{"compound": "GaSc2N3", "space_group": "Cmcm", "system": "+3% biaxial strain in the (100) plane", "method": "BEEF-vdW", "theoretical band gap [eV]": 1.22}